DFT results

Q: What does HSE06 + spin-orbit coupling give for yttrium pentaphosphide in P2_1/m, monoclinic?
A: The ratio of electrical conductivity to relaxation time along the highest-conductivity axis at 300 K without doping is 2.4e-06 ×10¹⁸ per Ω m s and the σ_2/τ (undoped, 300 K) is 1.7e-06 ×10¹⁸ per Ω m s.

Q: What does r2SCAN + spin-orbit coupling give for Ga2Te2Se in Cc, monoclinic?
A: The undoped σ/τ along the least conducting axis at 600 K is 7.3e-06 ×10¹⁸ per Ω m s.

Q: What does r2SCAN + spin-orbit coupling give for BaYCuSeS2 in Cmcm?
A: The intrinsic conductivity normalised by the relaxation time τ at 600 K is 1.1e-05 ×10¹⁸ per Ω m s.

Q: What does HSE06 + spin-orbit coupling give for BiSb3Te6 in R3m, rhombohedral?
A: The intrinsic electrical conductivity in the c direction divided by the relaxation time at 300 K is 0.073 ×10¹⁸ per Ω m s, the intrinsic electrical conductivity in the c direction divided by the relaxation time at 600 K is 0.62 ×10¹⁸ per Ω m s and the intrinsic electrical conductivity in the c direction divided by the relaxation time at 900 K is 1.5 ×10¹⁸ per Ω m s.